DFT results

DD-r²SCAN predicts that Mg substituting for Si paired with a Si-on-C antisite defect (Mg_Si–Si_C) in 4H-SiC (space group P63mc) (on the quasi-cubic site of C and the quasi-cubic site of Si, net spin 1 μB at charge -1 and 0 μB at charge -2) (remark: the pair isn't bound at some charges) has a double acceptor level (−1/−2) above E_v of 2.55 eV and a double acceptor level (−1/−2) below E_c of 0.95 eV.
HSE06 hybrid DFT predicts that Ti substituting for Hf paired with an O interstitial (Ti_Hf–O_i) in monoclinic HfO2 (space group P21/c) (charge +1, spin 1/2, about C1 symmetry, nucleus: Hf with 8 O at 2.04 to 2.75 Å, 2.75 Å from the atom with the most spin) has a net spin within the atom's Voronoi cell of -0.004 electrons, a p-projected spin magnetization within the atom's PAW sphere of 0.001 electrons and a d-orbital spin population in the atom's PAW sphere of -0.005 electrons.
ωB97X-D3(BJ) gives a ligand-exchange intermediate for NbI5(g) + BCl3(g) → NbClI4(g) + BCl2I(g) (singlet, with both the old and the new bonds) a ΔS(298 K, 1 bar) relative to separated reactants of -165.6 J/(mol K) and a sum of Hirshfeld charges on the atoms of the first reactant of 0.22 e.
r²SCAN+rVV10 gives the reaction O-GaCl2* + H2O → O-GaCl(OH)* + HCl (co-reactant's ligand exchange; following O-H* + GaCl3 → O-GaCl2* + HCl; the grafted Ga is bonded to one O and one OH of the surface) on α-cristobalite SiO2(101) at a hydroxyl coverage of 4.9 nm⁻² (one OH per silanol Si) (1.63 nm² cell) (remark: charges from the smooth valence density) a transition-state Bader charge of the reacting gallium atom of 1.88 e, a transition-state Bader charge of the reacting chlorine atom of -0.70 e, a transition-state Bader charge of the reacting oxygen atom of -1.27 e and a transition-state Bader charge of the reacting hydrogen atom of 0.64 e.
DD-PBE0 on HSE06 geometries predicts that B substituting for Al paired with Sc substituting for Al (B_Al–Sc_Al) in 2H-AlN (charge -1, spin 1/2, about C1 symmetry, nucleus: N with 4 Al at 1.88 to 1.93 Å, 3.54 Å from the atom with the most spin) has an a_iso(¹⁴N) of 33.9 MHz, a dipolar hyperfine coupling T of ¹⁴N (A∥ = A_iso + 2T) of 1.55 MHz, a ¹⁴N NQCC of 0.28 MHz and a net spin within the atom's Voronoi cell of 0.060 electrons.
r²SCAN+rVV10 predicts that Pt substituting for Al (Pt_Al) in cubic ordered In0.75Al0.25As (space group P-43m) (an ordered alloy) has a Q_Bader(Pt), q = +2 of -0.31 e.
DFT-LDA predicts that antipolar orthorhombic (Pbca) Hf0.5Zr0.5O2 with La on 3.12% of the cation sites and F on 1.56% of the anion sites (stress-free, one quasi-random Zr16Hf15LaO63F cell) (remark: not checked against measurements) has an E − E_Pca2_1 of -14.9 meV per formula unit.
HSE06 ΔSCF predicts that an O atom (bonded to 1 Si at 1.59 Å and 1 Hf at 2.08 Å with an angle of 131°; 2.5 Å from the defect's centre; 0.5 Å into the amorphous SiO2 from the interface) at interstitial H (charge -1; 0.4 Å into the amorphous SiO2 from the interface) in a stack of amorphous HfO2 film on amorphous SiO2 (remark: atoms' shifts narrowly missed their lab check; one small model of the interface; includes a wider rearrangement of the stack; includes this model's interface dipole) has a ΔBE(O 1s) vs. the interior mean of defect-free amorphous HfO2 of -0.05 eV.
DFT-LDA predicts that 6.25 cat% La-doped t-HfO2 (P42/nmc) with charge-compensating vacancies on 1.56% of the oxygen sites and dopants filling, one after another, neighboring cation layers normal to the polar-phase b axis (stress-free, Hf30La2O63 cell) (remark: the same calculation in r2SCAN+rVV10 missed its lab check; the tetragonal cell is distorted, and is tetragonal only on average) has a mean static dielectric constant at fixed strain of 28.8, a smallest principal value of ε_r^S (static) of 25.6, an intermediate principal value of the clamped static dielectric tensor of 28.9 and a maximum principal static dielectric constant, strain-clamped of 32.0.
HSE06 ΔSCF on r²SCAN geometries gives an In atom (with a share of the trapped electrons; neighbours O at 2.17, 2.19, 2.29 and 2.32 Å; nearest metal Zn at 2.57 Å; 4.3 Å from the defect) at interstitial H (charge -1; as a hydroxyl; nearest metals Zn at 2.3 Å, Ga at 2.3 Å, In at 2.5 Å, Ga at 2.8 Å and Ga at 3.0 Å) in In-Ga-Zn oxide (amorphous, 1:4:1 metal atomic ratio) (remark: not checked against measurements; a learned potential made the glass; metals trap two of the electrons, and in HSE06 such forms are almost never as stable as charge +1; without the cell's charged background, about 0.2 eV higher per unit of positive charge) a ΔE_B(In 3d) with respect to the pristine-film In average of -0.62 eV.
HSE06 on r²SCAN geometries gives an O atom (bonded to 2 In and 1 Zn at 1.96 to 2.13 Å) in a-InZnO (In:Zn = 2:1) (defect-free, quenched sample 6) (remark: such values missed their lab check; a learned potential made the glass) a C_Q(¹⁷O) of 3.28 MHz.
r²SCAN on HSE06 geometries predicts that Y on a lattice site (Y_C) in diamond (C) (charge 0, spin 1/2, about Cs symmetry, nucleus: C with 4 C at 1.51 to 1.54 Å, 3.6 Å from the atom with the most spin, mean of 2 alike) has a net spin within the atom's Voronoi cell of 0.009 electrons.